First-principles data

According to rev-vdW-DF2, ordered W0.5Mo0.5Te2 in C2/m, no. 12 (remark: doubtful) has an electron effective mass m* of 0.47 m_e. According to DFT-PBE, a neutral As vacancy in zinc-blende AlAs in F-43m (32-atom cell) (remark: doubtful) has a cell spin magnetic moment of 0.336 μ_B and a largest on-site spin moment of 0.019 μ_B. At the BLYP level, the (100) surface of alpha-As2Te3 in C2/m (20.9 Å film) shows an ionisation energy of 4.42 eV. According to DFT-PBE, the (001) surface of ZnS2 in Pa-3 (9.0 Å film) has a surface formation energy of 0.20 J/m^2. According to DFT-r2SCAN, Cd4SSe3 in P3m1 has an a-axis lattice constant of 4.299 Å and a c-axis length of 14.02 Å. According to DFT (LDA), Fe-site Co (Co_Fe) (site 3 of 4) in Fe3Ni2 in P4/mmm, no. 123 (8.33% Co) has a density of states within about 0.4 eV of the Fermi energy of 0.968 states/eV per atom, a DOS spin polarization near E_F of -15.83 %, a cell spin magnetic moment of 32.95 μ_B and a largest on-site spin moment of 2.573 μ_B. At the PET-OMAD-S (machine-learned potential) level, the neutral Ca vacancy (V_Ca) in CaPd2P2 in I4/mmm, no. 139 (25-atom cell, from the pure elements) shows an energy of formation of 3.25 eV. According to SevenNet-0 (machine-learned potential), Pt6CoPdSi8 in Pm, no. 6 has a V/N of 14.9 Å3/atom.